Calculated properties

| crystal | symmetry | theory | mean Bader basin volume (Cu) [Å³] | mean Bader basin volume (Ga) [Å³] | mean Bader basin volume (Br) [Å³] |
|---|---|---|---|---|---|
| CuGaBr4 | P-42c | r²SCAN+rVV10 | 15.6 | 12.8 | 34.8 |